First-principles data

Within HSE06, AuIn2S3Cl in R-3m is found to have a calculated smallest valence-to-conduction band separation at the same k-point of 1.04 eV, a calculated electronic band gap Eg with SOC included of 0.97 eV and a calculated direct band gap with SOC of 0.97 eV.